DFT results

According to r2SCAN, Ga<sub>2</sub>ZnAuLa [I-4m2, tetragonal] has a V<sub>zz</sub>(Au) of -9.68 ×10²¹ V/m² and a η of the EFG at Au of 0.00.

According to r2SCAN, In<sub>8</sub>IrY<sub>2</sub> [P4/mmm, tetragonal] has a V<sub>zz</sub>(Ir) of 3.70 ×10²¹ V/m², a η of the EFG at Ir of 0.00, an unsigned quadrupole coupling constant (QCC) of Ir of 73.0 MHz and a highest Ir NQR frequency of 36.5 MHz.

At the r2SCAN level, AuLa<sub>2</sub> [I4/mcm, tetragonal] shows a V<sub>zz</sub>(La) of 12.4 ×10²¹ V/m², a η of the EFG at La of 0.21, an unsigned quadrupole coupling constant (QCC) of La of 62.0 MHz, a highest La NQR frequency of 13.2 MHz, a V<sub>zz</sub>(Au) of 7.45 ×10²¹ V/m² and a η of the EFG at Au of 0.00.

At the r2SCAN level, SrPtSi2 [R-3m] shows a V<sub>zz</sub>(Pt) of 22.2 ×10²¹ V/m² and a η of the EFG at Pt of 0.00.

At the r2SCAN+rVV10 level, C<sub>6</sub>H<sub>18</sub>HgMnN<sub>4</sub>Sb<sub>2</sub>Se<sub>5</sub> [P-1, triclinic] shows a V<sub>zz</sub>(Hg) of 23.0 ×10²¹ V/m², a η of the EFG at Hg of 0.64, an unsigned quadrupole coupling constant (QCC) of Hg of 216 MHz and a highest Hg NQR frequency of 115 MHz.

According to r2SCAN, IrPd2Sb6 [P-31m] has a V<sub>zz</sub>(Ir) of -8.29 ×10²¹ V/m², a η of the EFG at Ir of 0.00, an unsigned quadrupole coupling constant (QCC) of Ir of 163 MHz and a highest Ir NQR frequency of 81.7 MHz.

At the r2SCAN level, ZnPt<sub>2</sub>Pd<sub>4</sub> [C2/m, monoclinic] shows a V<sub>zz</sub>(Pt) of -3.25 ×10²¹ V/m² and a η of the EFG at Pt of 0.00.

At the r2SCAN level, Ga<sub>5</sub>Au<sub>2</sub>Ba [C2/m, monoclinic] shows a V<sub>zz</sub>(Au) of 8.07 ×10²¹ V/m² and a η of the EFG at Au of 0.06.

According to r2SCAN, PtNiHf<sub>4</sub> [I422, tetragonal] has a V<sub>zz</sub>(Pt) of -6.80 ×10²¹ V/m² and a η of the EFG at Pt of 0.00.

At the r2SCAN+rVV10 level, AgAuTe2S2 [P2/c] shows a V<sub>zz</sub>(Au) of 22.5 ×10²¹ V/m², a η of the EFG at Au of 0.15, an unsigned quadrupole coupling constant (QCC) of Au of 297 MHz and a highest Au NQR frequency of 149 MHz.

According to r2SCAN+rVV10, monoclinic Rb$_{3}$KAu$_{2}$Sb$_{2}$ [Pm, No. 6] has a V<sub>zz</sub>(Au) of -49.5 ×10²¹ V/m² and a η of the EFG at Au of 0.04.

At the r2SCAN level, AgPtHf<sub>4</sub> [P4/mmm, tetragonal] shows a V<sub>zz</sub>(Pt) of -22.2 ×10²¹ V/m² and a η of the EFG at Pt of 0.00.

At the r2SCAN+rVV10 level, AuK<sub>2</sub>Sb [Cmcm, orthorhombic] shows a V<sub>zz</sub>(Au) of -47.7 ×10²¹ V/m² and a η of the EFG at Au of 0.06.

At the r2SCAN level, AuSc<sub>3</sub>N [C2/c, monoclinic] shows a V<sub>zz</sub>(Au) of -11.3 ×10²¹ V/m², a η of the EFG at Au of 0.02, an unsigned quadrupole coupling constant (QCC) of Au of 149 MHz and a highest Au NQR frequency of 74.7 MHz.

At the r2SCAN level, Co3Sn2 [R-3m] shows a V<sub>zz</sub>(Co) of 2.59 ×10²¹ V/m², a η of the EFG at Co of 0.07, an unsigned quadrupole coupling constant (QCC) of Co of 26.3 MHz and a highest Co NQR frequency of 5.63 MHz.

According to r2SCAN, PtNiMn<sub>2</sub>Sb<sub>2</sub> [R3m, rhombohedral] has a V<sub>zz</sub>(Pt) of 0.01 ×10²¹ V/m².

According to r2SCAN, AuPdCo [P4/nmm, tetragonal] has a V<sub>zz</sub>(Co) of 0.89 ×10²¹ V/m², an unsigned quadrupole coupling constant (QCC) of Co of 9.05 MHz, a highest Co NQR frequency of 1.94 MHz, a V<sub>zz</sub>(Au) of 0.82 ×10²¹ V/m² and a η of the EFG at Au of 0.00.

At the r2SCAN level, Hf4Ru3Ir [I4/mmm] shows a V<sub>zz</sub>(Hf) of -1.81 ×10²¹ V/m², a η of the EFG at Hf of 0.42, an unsigned quadrupole coupling constant (QCC) of Hf of 148 MHz, a highest Hf NQR frequency of 31.0 MHz, a V<sub>zz</sub>(Ir) of -1.24 ×10²¹ V/m² and a η of the EFG at Ir of 0.00.

At the r2SCAN level, Nb12IrAl3 [Pmmm] shows a V<sub>zz</sub>(Ir) of 0.74 ×10²¹ V/m², a η of the EFG at Ir of 0.41, an unsigned quadrupole coupling constant (QCC) of Ir of 14.6 MHz and a highest Ir NQR frequency of 7.51 MHz.

At the r2SCAN level, Zn<sub>4</sub>PtPd<sub>5</sub> [P4/mmm, tetragonal] shows a V<sub>zz</sub>(Pt) of -6.74 ×10²¹ V/m² and a η of the EFG at Pt of 0.00.

At the r2SCAN level, Ir<sub>2</sub>NiHf [P4/mmm, tetragonal] shows a V<sub>zz</sub>(Hf) of -7.49 ×10²¹ V/m², an unsigned quadrupole coupling constant (QCC) of Hf of 610 MHz and a highest Hf NQR frequency of 131 MHz.

According to r2SCAN, Au<sub>3</sub>Ba<sub>8</sub>Si<sub>43</sub> [R32, rhombohedral] has a V<sub>zz</sub>(Au) of 2.29 ×10²¹ V/m², a η of the EFG at Au of 0.16, an unsigned quadrupole coupling constant (QCC) of Au of 30.3 MHz and a highest Au NQR frequency of 15.2 MHz.

At the r2SCAN+rVV10 level, MnHg<sub>4</sub>Te<sub>5</sub> [I-4, tetragonal] shows a V<sub>zz</sub>(Hg) of -1.61 ×10²¹ V/m², a η of the EFG at Hg of 0.52, an unsigned quadrupole coupling constant (QCC) of Hg of 15.1 MHz and a highest Hg NQR frequency of 7.87 MHz.

At the r2SCAN level, Zn<sub>2</sub>IrBa [Cmcm, orthorhombic] shows a V<sub>zz</sub>(Ir) of 22.1 ×10²¹ V/m² and a η of the EFG at Ir of 0.17.

At the r2SCAN level, PdPtCuSn [I-4m2] shows a V<sub>zz</sub>(Pt) of 10.3 ×10²¹ V/m² and a η of the EFG at Pt of 0.00.

According to r2SCAN+rVV10, Ba3Au2 [R-3m] has a V<sub>zz</sub>(Au) of 1.36 ×10²¹ V/m², a η of the EFG at Au of 0.00, an unsigned quadrupole coupling constant (QCC) of Au of 17.9 MHz and a highest Au NQR frequency of 8.97 MHz.

According to r2SCAN+rVV10, AuLaTe<sub>2</sub> [Pm, monoclinic] has a V<sub>zz</sub>(Au) of 50.7 ×10²¹ V/m² and a η of the EFG at Au of 0.16.

At the r2SCAN level, In<sub>2</sub>AuPt [P-3m1, trigonal] shows a V<sub>zz</sub>(Pt) of -25.6 ×10²¹ V/m², a η of the EFG at Pt of 0.00, a V<sub>zz</sub>(Au) of -38.8 ×10²¹ V/m², a η of the EFG at Au of 0.00, an unsigned quadrupole coupling constant (QCC) of Au of 513 MHz and a highest Au NQR frequency of 256 MHz.

According to r2SCAN+rVV10, AuBO<sub>3</sub> [P2<sub>1</sub>/c, monoclinic] has a V<sub>zz</sub>(Au) of -12.3 ×10²¹ V/m², a η of the EFG at Au of 0.68, an unsigned quadrupole coupling constant (QCC) of Au of 163 MHz, a highest Au NQR frequency of 87.3 MHz and a V<sub>zz</sub>(B) of 2.63 ×10²¹ V/m².

At the r2SCAN level, Pt<sub>2</sub>Ba<sub>3</sub> [R-3c, rhombohedral] shows a V<sub>zz</sub>(Pt) of -5.54 ×10²¹ V/m² and a η of the EFG at Pt of 0.00.

At the r2SCAN+rVV10 level, AuBi2Sb2 [C2/m] shows a V<sub>zz</sub>(Au) of 9.17 ×10²¹ V/m², a η of the EFG at Au of 1, an unsigned quadrupole coupling constant (QCC) of Au of 121 MHz, a highest Au NQR frequency of 69.9 MHz and a η of the EFG at Bi of 0.03.

At the r2SCAN+rVV10 level, SnHgLi<sub>2</sub>Se<sub>4</sub> [I-42m, tetragonal] shows a V<sub>zz</sub>(Hg) of 4.72 ×10²¹ V/m² and a η of the EFG at Hg of 0.00.